Q: What does PBEsol with spin–orbit coupling + Landauer transport give for the bcc W Σ13(510)[001] symmetric tilt GB with B solute (interstitial site, solute coverage 1.3 atoms/nm²) (remark: the same calculation in r2SCAN missed its lab check on pure metals' clean boundaries; may not be converged)?
A: The specific resistance added to the clean boundary's is -0.059 fΩ m², the specific resistance is 0.883 fΩ m², the mean electron reflection probability is 41.8 % and the Landauer conductance per area is 0.4732 ×10¹⁵ S/m².